First-principles data

[DFT-PBEsol] WIr3 (space group Pm-3m), Mo substituting for W, 1 in 8: substitution energy E_sub = 0.0 eV
[DFT-PBEsol] Au2Nb (space group No. 191), substitutional Si on the Au site, substituted fraction x = 1/18 (remark: doubtful): substitution energy E_sub = 0.5 eV
[DFT-PBEsol] B2Bi2Rh6Sn3 (space group No. 189), substitutional Pd on the Rh site, substituted fraction x = 1/12: substitution energy E_sub = 0.3 eV
[AM05] MgSn9Y2 (space group No. 123), substitutional Hf on the Y site, substituted fraction x = 1/4 (remark: doubtful: it includes the strain energy of another functional's geometry): substitution energy E_sub = 1.8 eV
[r²SCAN+SOC] Ag2MgSe4Sn (space group No. 82), substitutional Hg on the Ag site (site 2 of 2), substituted fraction x = 1/8 (remark: doubtful: it includes the strain energy of another functional's geometry): substitution energy E_sub = 0.7 eV
[DFT-PBEsol] Ba2Ga3Pt4Sb (space group No. 21), substitutional Y on the Ba site, substituted fraction x = 1/6: substitution energy E_sub = -0.2 eV
[vdW-DF3-opt2] As2Ga5In2Sb5 (space group No. 44), substitutional Te on the As site, substituted fraction x = 1/4 (remark: doubtful: it includes the strain energy of another functional's geometry): substitution energy E_sub = 0.1 eV
[BLYP] La13Zn2 (space group No. 2), substitutional Ga on the Zn site, substituted fraction x = 1/4 (remark: doubtful: it includes the strain energy of another functional's geometry): substitution energy E_sub = -0.2 eV
[DFT-HSE06] S6Sn3Te2Zr (space group No. 8), substitutional P on the S site (site 2 of 4), substituted fraction x = 1/12: substitution energy E_sub = 1.3 eV
[r²SCAN+rVV10] Ca2MgO3 (space group P-3m1), S substituting for O (next to 3 Ca and 3 Mg), 1 in 12: substitution energy E_sub = 3.4 eV
[mBEEF] O4Sn2Ti (space group No. 135), substitutional Rh on the Ti site, substituted fraction x = 1/4 (remark: doubtful: it includes the strain energy of another functional's geometry): substitution energy E_sub = 6.8 eV
[BEEF-vdW] AuGaZr (space group No. 62), substitutional Zn on the Ga site, substituted fraction x = 1/8 (remark: doubtful: it includes the strain energy of another functional's geometry): substitution energy E_sub = 1.2 eV
[DFT-r2SCAN] AgAl (space group Fmm2), Au substituting for Ag (site 2 of 4), 1 in 12: substitution energy E_sub = -0.7 eV
[MACE-MPA-0 (machine-learned potential)] As7Ga2In5 (space group No. 8), substitutional Ge on the Ga site (site 1 of 2), substituted fraction x = 1/6: substitution energy E_sub = 1.1 eV
[DFT-PBEsol] CoCuTi2 (space group No. 225), substitutional Zn on the Cu site, substituted fraction x = 1/8: substitution energy E_sub = -0.1 eV
[DFT-PBEsol] La4Ni3Sb8 (space group No. 42), substitutional Cd on the Sb site (site 3 of 3), substituted fraction x = 1/16: substitution energy E_sub = 1.7 eV
[SevenNet-0 (machine-learned potential)] CoIr2Sc3Sn3 (space group No. 189), substitutional Nb on the Sc site, substituted fraction x = 1/9: substitution energy E_sub = 1.3 eV
[DFT-r2SCAN] CrGa2Ir (space group No. 225), substitutional Co on the Ir site, substituted fraction x = 1/8: substitution energy E_sub = 1.0 eV
[r²SCAN+SOC] W2MoAl (space group P42/mmc), Cd substituting for Al, 1 in 8 (remark: doubtful: it includes the strain energy of another functional's geometry): substitution energy E_sub = 2.4 eV
[r²SCAN+SOC] AgGaPdPt (space group No. 99), substitutional Pb on the Ga site, substituted fraction x = 1/8 (remark: doubtful: it includes the strain energy of another functional's geometry): substitution energy E_sub = 2.5 eV
[MACE-MPA-0 (machine-learned potential)] L12 AgPt3 (space group No. 221), substitutional Si on the Ag site, substituted fraction x = 1/8: substitution energy E_sub = -1.7 eV
[mBEEF] delta′-dititanium nitride, substitutional Sb on the Ti site, substituted fraction x = 1/20 (remark: doubtful: it includes the strain energy of another functional's geometry): substitution energy E_sub = 4.2 eV
[DFT-r2SCAN] AgCl (silver chloride) (space group No. 160), substitutional Se on the Cl site (site 2 of 4), substituted fraction x = 1/16: substitution energy E_sub = 1.6 eV
[SCAN+rVV10] tetradymite-type Sb2SeTe2 (space group R-3m), Al substituting for Sb, 1 in 14 (remark: doubtful: it includes the strain energy of another functional's geometry): substitution energy E_sub = -1.0 eV